Calculated properties

Q: What does HISS give for a Ge interstitial (Ge_i) in silicon (N↑ − N↓ equivalent to 1 μB at q = +1 and 0 μB at q = 0, higher-lying local minimum at q = +1) (remark: one charge is never the lowest (negative U))?
A: The offset ΔQ of the potential energy curve minima for charge states +1 and 0 is 4.37 amu^½ Å and the largest atomic displacement between the +1 and 0 charge states is 0.57 Å.

Q: What does r2SCAN give for W replacing Hf (W_Hf) in monoclinic hafnium oxide (N↑ − N↓ equivalent to 2 μB at q = -2 and 1 μB at q = -3, higher-lying local minimum at q = -3) (remark: one charge is never the lowest (negative U); the same atoms are lower as another defect; one charge would lose its carrier to a band)?
A: The offset ΔQ of the potential energy curve minima for charge states -2 and -3 is 7.08 amu^½ Å and the largest atomic displacement between the -2 and -3 charge states is 0.89 Å.

Q: What does r2SCAN give for a carbon–silicon divacancy (V_C–V_Si) in 4H-silicon carbide (carbon and silicon sites both quasi-cubic, net magnetic moments of 1 and 0 μB for charge states -1 and -2 respectively, charge state -2 in a metastable configuration)?
A: The offset ΔQ of the potential energy curve minima for charge states -1 and -2 is 0.71 amu^½ Å and the largest atomic displacement between the -1 and -2 charge states is 0.07 Å.